{"formula": "Pb4S2SeTe", "sg": "Cmmm", "xc": "WC", "calculated energy band gap [eV]": 0.00}